{"formula": "Si(110) at 1 ML H coverage (one H on every top-layer Si)", "case": "reaction Ru(tmm)(CO)3 → Ru(tmm)(CO)2* + CO (Ru(tmm)(CO)3 = tricarbonyl(trimethylenemethane)ruthenium), 1.25 nm² cell", "xc": "HSE06-D3(BJ)//r2SCAN+rVV10", "remark": "not checked against measurements", "final-state energy with products adsorbed, relative to reactants at infinite separation [eV]": 0.37, "reaction energy to the fully separated products, referenced to the separated reactants [eV]": 0.54, "product desorption energy [eV]": 0.17}
{"formula": "TiN (100), bare", "case": "reaction Si2Cl6 → SiCl3* + SiCl3* at a full inhibitor layer of butanethiol (bound by BuSH → C4H9S* + ½ H2; 5.6 per nm²), 1.78 nm² cell, gas at 10 Pa", "xc": "transition-state theory on r2SCAN+rVV10", "remark": "not checked against measurements; from a constrained structure, not a true saddle; the inhibitors move aside, over an unknown barrier; the reference layer relaxed to a lower form; with estimated vibrations", "log10 of the forward prefactor in s⁻¹ at 400 °C, with the adsorbed state as the initial state": 11.8, "log10 of the rate constant from the adsorbed state in s⁻¹ at 400 °C": -34.8}
{"formula": "a-HfO2 (6.7 OH/nm²)", "case": "reaction [C5H7O2]* + MoCl5 → Cl* + [C5H7O2]MoCl4* at a full inhibitor layer of acetylacetone (enol) (bound by Hacac + OH* → C5H7O2* + H2O; 3.3 per nm²), 1.19 nm² cell", "xc": "r2SCAN+rVV10", "remark": "not checked against measurements; an electron may have moved between the precursor and the surface; one patch of a glass that a learned potential made; the adsorbed precursor is ionized, so this holds only at about one per cell", "activation barrier from the adsorbed state [eV]": 1.44}
{"formula": "Ru(0001) + (2×2)-O_hcp at θ = 1/4", "case": "reaction Hf(NMe2)4 → C8H23HfN4* + H* (by C-H scission, on the surface's metal atoms; Hf(NMe2)4 = tetrakis(dimethylamido)hafnium) at a full inhibitor layer of aniline (bound by aniline → C6H6N* + ½ H2; 4.0 per nm²), 1.76 nm² cell", "xc": "rev-vdW-DF2//r2SCAN+rVV10", "remark": "not checked against measurements; a product has no bond to the surface, and might desorb", "final-state energy with products adsorbed, relative to reactants at infinite separation [eV]": 0.42}
{"formula": "Cu (111), bare", "case": "RuO4 adsorbed on a full inhibitor layer of butyltrihydroxysilane (bound by Si(nBu)(OH)3 → SiC4H11O3* + ½ H2; 5.4 per nm²), less one molecule per cell,, 1.48 nm² cell", "xc": "r2SCAN+rVV10", "remark": "it binds more strongly between the inhibitors; the reference layer relaxed to a lower form", "nearest-neighbor distance from the molecule's Ru to inhibitor H [angstrom]": 3.10, "Δz of the precursor's Ru from the undisturbed layer's top heavy atom, positive above it [angstrom]": 0.5, "net molecular charge in the adsorbed state (Bader partitioning) [e]": -0.40}
{"formula": "Ir (111), bare", "case": "reaction [C4H9S]* + MoO2Cl2 → Cl* + [C4H9S]MoO2Cl at a full inhibitor layer of butanethiol (bound by BuSH → C4H9S* + ½ H2; 5.7 per nm²), less one molecule per cell,, 1.59 nm² cell, gas at 10 Pa", "xc": "transition-state theory on r2SCAN+rVV10", "remark": "not checked against measurements; from a constrained structure, not a true saddle; the adsorbed precursor is ionized, so this holds only at about one per cell; the products lie above the transition state; the separated products may be too high; the top may be a constrained point on the way into the layer; with estimated vibrations", "log₁₀ of the net reaction rate per surface site (s⁻¹) at 250 °C, side reactions ignored": -6.7, "log₁₀ of the net reaction rate per surface site (s⁻¹) at 400 °C, side reactions ignored": -4.0, "log₁₀ of the net reaction rate per surface site (s⁻¹) at 550 °C, side reactions ignored": -2.2}
{"formula": "Cl-terminated Si0.5Ge0.5(100)-(2×1) (one Cl per dimer atom)", "case": "reaction Cl* + Si3H8 → H* + SiH(SiH3)2Cl, 1.22 nm² cell", "xc": "r2SCAN+rVV10", "remark": "not checked against measurements; one random arrangement of the alloy", "final-state energy with products adsorbed, relative to reactants at infinite separation [eV]": -0.57, "reaction energy to the fully separated products, referenced to the separated reactants [eV]": -0.20, "product desorption energy [eV]": 0.37}
{"formula": "amorphous MoO3 with 4.1 OH/nm² (model of the native oxide on Mo)", "case": "MoCl5 adsorbed on a full inhibitor layer of pyridine (bound by pyridine → C5H4N* + H*; 2.0 per nm²), 1.46 nm² cell", "xc": "transition-state theory on r2SCAN+rVV10", "remark": "not checked against measurements; its electronic state is in doubt; one patch of a glass that a learned potential made; with estimated vibrations", "Arrhenius desorption activation energy of the intact molecule at 400 °C [eV]": 1.90, "log10 of the prefactor of molecular desorption in s⁻¹ at 400 °C": 16.9, "log10 of the molecular desorption rate constant in s⁻¹ at 250 °C": -1.5, "log10 of the molecular desorption rate constant in s⁻¹ at 400 °C": 2.6, "log10 of the molecular desorption rate constant in s⁻¹ at 550 °C": 5.2}
{"formula": "pristine cubic TaN(100), distorted", "case": "inhibitor layer of 3-hexyne (bound by hexyne → C6H9* + ½ H2), 1.54 nm² cell", "xc": "optB88-vdW//r2SCAN+rVV10", "remark": "r2SCAN+rVV10 missed its lab check on layers' densities and losses; its electronic state is in doubt", "saturation coverage, until sites run out or further molecules gain over 1.5 eV less than the first [molecules per nm²]": 3.2}
{"formula": "Co (0001), bare", "case": "reaction HfCp2Me2 → C12H15Hf* + H* (by C-H scission; HfCp2Me2 = bis(cyclopentadienyl)dimethylhafnium), 0.84 nm² cell, gas at 10 Pa", "xc": "transition-state theory on r2SCAN+rVV10", "remark": "this method missed its lab check on sticking probabilities; assumes that the H is carried off; crowded by its periodic images; other bonds change too", "log₁₀ of the net reaction rate per surface site (s⁻¹) at 150 °C, side reactions ignored": 4.1, "log₁₀ of the net reaction rate per surface site (s⁻¹) at 250 °C, side reactions ignored": 4.1, "log₁₀ of the net reaction rate per surface site (s⁻¹) at 350 °C, side reactions ignored": 4.1, "log₁₀ of the net reaction rate per surface site (s⁻¹) at 450 °C, side reactions ignored": 4.0}
{"formula": "wurtzite CoO(0001) with 5.7 bridging OH per nm² (a model of cobalt's native oxide)", "case": "reaction [C2H3O2]* + MoCl5 → Cl* + [C2H3O2]MoCl4* at a full inhibitor layer of acetic acid (bound by AcOH + OH* → C2H3O2* + H2O; 5.7 per nm²), 1.40 nm² cell, gas at 10 Pa", "xc": "transition-state theory on HSE06-D3(BJ)//r2SCAN+rVV10", "remark": "not checked against measurements; from a constrained structure, not a true saddle; its electronic state is in doubt; the adsorbed precursor is ionized, so this holds only at about one per cell; the top may be a constrained point on the way into the layer; with estimated vibrations", "Arrhenius activation energy at 400 °C, relative to the adsorbed state [eV]": 1.31, "log10 of the rate constant from the adsorbed state in s⁻¹ at 400 °C": 2.3, "log10 of the gross forward rate per site in s⁻¹ at 400 °C, not corrected for the reverse reaction": -7.8}
{"formula": "W (110), bare", "case": "(cyclopentadienyl)trimethoxohafnium adsorbed on a full inhibitor layer of aniline (bound by aniline → C6H6N* + ½ H2; 2.7 per nm²), less one molecule per cell,, 1.48 nm² cell, gas at 10 Pa", "xc": "transition-state theory on optB88-vdW//r2SCAN+rVV10", "remark": "not checked against measurements; with estimated vibrations", "log10 θeq of the intact molecule at 250 °C, neglecting reactions": -10.1}
{"formula": "dried a-SiO2 with strained, exposed Si sites and 1.4 free OH/nm²", "case": "bis(ethylcyclopentadienyl)ruthenium adsorbed on a full inhibitor layer of (dimethylamino)trimethylsilane (bound by SiMe3(NMe2) → SiC3H9* + C2H6N*; 0.7 per nm²), 1.45 nm² cell, gas at 10 Pa", "xc": "transition-state theory on r2SCAN+rVV10", "remark": "not checked against measurements; one patch of a glass that a learned potential made; the slab has a lower form; with estimated vibrations", "log10 θeq of the intact molecule at 250 °C, neglecting reactions": -5.1}
{"formula": "pristine NiSi(010) in the Pnma setting, where b is the smallest lattice parameter", "case": "MoCl5 adsorbed on a full inhibitor layer of (dimethylamino)trimethylsilane (bound by SiMe3(NMe2) → SiC5H14N* + ½ H2; 0.9 per nm²), 1.13 nm² cell", "xc": "transition-state theory on r2SCAN+rVV10", "remark": "not checked against measurements; the slab has a lower form; with estimated vibrations", "Arrhenius desorption activation energy of the intact molecule at 400 °C [eV]": 3.92, "log10 of the prefactor of molecular desorption in s⁻¹ at 400 °C": 17.5, "log10 of the molecular desorption rate constant in s⁻¹ at 250 °C": -20.3, "log10 of the molecular desorption rate constant in s⁻¹ at 400 °C": -11.8, "log10 of the molecular desorption rate constant in s⁻¹ at 550 °C": -6.5}
{"formula": "Mo (110), bare", "case": "reaction CH3O3S* + H2 → MeSO3H + H* at a full inhibitor layer of methanesulfonic acid (bound by MeSO3H → CH3SO3* + ½ H2; 5.9 per nm²), 1.54 nm² cell", "xc": "rev-vdW-DF2//r2SCAN+rVV10", "remark": "r2SCAN+rVV10 missed its lab check on layers' densities and losses", "final-state energy with products adsorbed, relative to reactants at infinite separation [eV]": 0.18, "reaction energy to the fully separated products, referenced to the separated reactants [eV]": 1.30, "product desorption energy [eV]": 1.12}
{"formula": "a-InGaZnO4 (6.9 OH/nm²)", "case": "reaction Mo(PhEt)2 → Mo(PhEt)* + PhEt (Mo(PhEt)2 = bis(ethylbenzene)molybdenum), 1.16 nm² cell", "xc": "rev-vdW-DF2//r2SCAN+rVV10", "remark": "not checked against measurements; one patch of a glass that a learned potential made; the slab has a lower form", "final-state energy with products adsorbed, relative to reactants at infinite separation [eV]": -0.68, "reaction energy to the fully separated products, referenced to the separated reactants [eV]": -0.17, "reaction energy from the separated reactants to the separated products, with the surface annealed [eV]": -0.27, "product desorption energy [eV]": 0.51}
{"formula": "disordered RuO2 layer on Ru(0001), with 3.8 OH per nm² (a model of ruthenium's native oxide)", "case": "reaction C4H12NOSi* + H2 → C4H13NOSi + H* at a full inhibitor layer of bis(dimethylamino)dimethylsilane (bound by SiMe2(NMe2)2 + H* → SiC4H12N* + C2H7N; 1.9 per nm²), 1.57 nm² cell", "xc": "rev-vdW-DF2//r2SCAN+rVV10", "remark": "r2SCAN+rVV10 missed its lab check on layers' densities and losses; its electronic state is in doubt; one patch of a glass that a learned potential made; the reference surface relaxed to a lower form; the surface rearranged as it relaxed", "activation barrier from the adsorbed state [eV]": 0.27, "transition-state energy relative to the separated reactants [eV]": 0.22, "final-state energy with products adsorbed, relative to reactants at infinite separation [eV]": -0.56, "reaction energy to the fully separated products, referenced to the separated reactants [eV]": 0.77, "product desorption energy [eV]": 1.33}
{"formula": "Pt (111), bare", "case": "tetraisopropoxohafnium adsorbed, 1.67 nm² cell", "xc": "r2SCAN+rVV10", "remark": "its electronic state is in doubt", "molecular adsorption energy (negative if bound) [eV]": -3.03}